Compound	Symmetry	Theory	Calculated smallest direct gap [eV]
HfTiO4	P21212	DFT-PBEsol	2.717